DFT results

Compound & Space group & Case & Method & net spin moment [μB/atom] & experimental value \\
\hline
L10 GaMn (110) surface & P4/mmm & 11.3 Å thin film & PBE & 1.2 & - \\
IrFe2Ni & P4/mmm & - & r2SCAN & 1.9 & - \\
VBr3 & R-3 & sheet, 2 layers & r2SCAN & 0.5 & - \\
Ru2FeSi & Fm-3m & (110) surface, 8.3 Å film & PBE & 0.9 & - \\
orthorhombic AlAuMn$_2$ (110) surface & Pmmm & 6.7 Å thin film & PBE & 1.7 & - \\
rhombohedral PtNi (11$\bar{2}$0) surface & R$\bar{3}$m & 8.0 Å thin film & PBE & 0.6 & - \\
monoclinic NiMnCl$_2$I$_2$ & Cm & 2D form, 2-layer & rev-vdW-DF2 & 1.2 & - \\
face-centered cubic Co (111) surface & - & 6.1 Å thin film & PBE & 1.7 & - \\
PdNi5 & C2/m & (100) surface, 7.5 Å film & PBEsol & 0.6 & - \\
Fe3Ni & Cmmm & - & PBEsol & 2.0 & - \\
Fe2Co3Ga & P4/mmm & - & PBEsol & 1.6 & - \\
CsCl-type RhFe (110) surface & - & 12.6 Å thin film & RPBE & 2.1 & - \\
tetragonal Mn$_2$LaGe$_2$ (101) surface & I4/mmm & 3.8 Å thin film & PBE & 1.3 & - \\
AlGaCo$_2$ & - & (110)-oriented film, around 8 angstroms thick, outermost aluminum swapped out for zinc & PBE & 0.1 & - \\
rhombohedral CrBr$_3$ & - & 2D form, 2-layer & LDA+U & 0.8 & - \\
cattierite (CoS$_2$) & - & - & PBE & 0.3 & saturation moment per atom = 0.28 μB (pyrite) \\
bcc Fe (110) surface & Im$\bar{3}$m & 8.0 Å thin film & BLYP & 2.6 & - \\
orthorhombic Ni$_2$Pt (100) surface & Immm & 6.7 Å thin film & vdW-DF-C09 & 0.6 & - \\
fcc Ni (110) surface & - & 7.3 Å thin film & PBE & 0.7 & - \\
orthorhombic NiCoB (010) surface & Ima2 & 7.4 Å thin film & r2SCAN & 0.5 & - \\
FeAlF5 & Immm & (100) surface, 5.4 Å film & PBEsol & 0.6 & - \\
trigonal CrSeTe & P3m1 & - & rev-vdW-DF2 & 0.8 & - \\
L10 NiFe & P4/mmm & (110) surface, 7.0 Å film & WC & 1.7 & - \\
cubic Ni$_2$CoMn (110) surface & F$\bar{4}$3m & 5.9 Å thin film & PBEsol & 1.6 & - \\